Computed values

When an O atom (bonded to 1 In and 2 Ga at 1.82 to 2.16 Å) in amorphous In-Ga-Zn oxide (In:Ga:Zn = 2:1:1) (defect-free, quenched sample 7) is calculated with LAK on r2SCAN geometries (remark: such values missed their lab check; a learned potential made the glass), the quadrupole coupling C_Q of ¹⁷O is 5.10 MHz.
When an O atom (bonded to 3 In and 1 Ga; 3.04 Å from the defect) at interstitial H (charge -1; as H on metal; nearest metals In at 1.8 Å, In at 2.2 Å, In at 2.5 Å, In at 3.0 Å and In at 3.2 Å) in amorphous In-Ga-O with In:Ga = 2:1 is calculated with LAK on r2SCAN geometries (remark: such values missed their lab check; a learned potential made the glass; usually not the lowest form at this charge; includes a lasting rearrangement of the glass), the quadrupole coupling C_Q of ¹⁷O is 2.85 MHz.
When an O atom (bonded to 2 In and 2 Zn; 3.49 Å from the defect) at an O vacancy holding one H (charge -1; as H on metal; the missing O was bonded to 1 Ga and 2 Zn; nearest metals Zn at 1.6 Å, Zn at 1.7 Å, Zn at 2.1 Å, Zn at 2.2 Å and Zn at 3.3 Å) in amorphous In-Ga-Zn-O (In:Ga:Zn = 1:1:4) is calculated with r2SCAN (remark: such values missed their lab check; a learned potential made the glass; it may ionize in a larger cell; metals trap two of the electrons, and in HSE06 such forms are almost never as stable as charge +1; includes a lasting rearrangement of the glass), the quadrupole coupling C_Q of ¹⁷O is -1.90 MHz and the field-gradient asymmetry η is 0.37.
We ran LAK on r2SCAN geometries on an O atom (bonded to 1 Ga and 2 Zn; 2.77 Å from the defect) at an O vacancy holding one H (charge -1; as H on metal; the missing O was bonded to 1 In, 1 Ga and 2 Zn; nearest metals Zn at 1.9 Å, Zn at 2.1 Å, In at 2.7 Å, Ga at 2.7 Å and Zn at 3.1 Å) in InGaZnO$_4$ in the amorphous phase (remark: such values missed their lab check; a learned potential made the glass; metals trap two of the electrons, and in HSE06 such forms are almost never as stable as charge +1) and found that its quadrupole coupling C_Q of ¹⁷O is 4.30 MHz.
When an O atom (bonded to 1 In and 3 Zn; 2.82 Å from the defect) at interstitial H (charge +1; as a hydroxyl; nearest metals In at 2.6 Å, In at 2.7 Å, Zn at 2.7 Å, Zn at 2.8 Å and Zn at 3.0 Å) in amorphous In-Ga-Zn-O (In:Ga:Zn = 2:1:2) is calculated with HSE06 on r2SCAN geometries (remark: such values missed their lab check; a learned potential made the glass), the quadrupole coupling C_Q of ¹⁷O is -3.37 MHz.
We ran HSE06 on r2SCAN geometries on an O atom (bonded to 1 In and 3 Zn; 2.73 Å from the defect) at interstitial H (charge +1; as a hydroxyl; nearest metals Zn at 2.3 Å, Zn at 2.4 Å, In at 2.4 Å, Zn at 2.4 Å and In at 2.8 Å) in amorphous In-Zn-O with In:Zn = 1:2 (remark: such values missed their lab check; a learned potential made the glass) and found that its quadrupole coupling C_Q of ¹⁷O is 2.33 MHz.
When an O atom (bonded to 2 Ga and 2 Zn at 1.90 to 2.14 Å) in amorphous In-Ga-Zn-O (In:Ga:Zn = 1:2:1) (quenched, defect-free, sample ID 2) is calculated with LAK on r2SCAN geometries (remark: such values missed their lab check; a learned potential made the glass), the quadrupole coupling C_Q of ¹⁷O is -2.65 MHz.
When an O atom (bonded to 1 Ga and 2 Zn; 3.58 Å from the defect) at interstitial H (charge -1; as a hydroxyl; nearest metals Ga at 2.5 Å, Zn at 2.5 Å, Ga at 2.6 Å, In at 3.0 Å and Zn at 3.4 Å) in amorphous In-Ga-Zn-O (In:Ga:Zn = 1:3:2) is calculated with r2SCAN (remark: such values missed their lab check; a learned potential made the glass; metals trap two of the electrons, and in HSE06 such forms are almost never as stable as charge +1), the quadrupole coupling C_Q of ¹⁷O is 5.24 MHz and the field-gradient asymmetry η is 0.82.